Simulation summary

[r²SCAN] AuCuIn2Te4 (I-4): a = 6.328 Å, lattice constant c = 12.69 Å
[GGA-PBEsol] LiNbO3-type ZnSnO3 (R3c, no. 161), Ru-for-Sn substitution, 1 in 8: net spin magnetization integrated over the cell = 2.074 Bohr magnetons
[GGA-PBEsol] ScIrRh6 (Fm-3m), neutral Ir-on-Rh antisite, 32-atom cell: D(E) averaged from about 0.4 eV below to about 0.4 eV above E_F = 0.887 states/eV per atom
[HSE06] ZrTi4 (I4/m), (110) surface, 13.9 Å film: D(E) averaged from about 0.2 eV below to about 0.2 eV above E_F = 0.859 states/eV per atom